Computed values

BaPdIn (space group P213, cubic) / TM (remark: doubtful: it includes the strain energy of another functional's geometry) / formation energy -0.47 eV/atom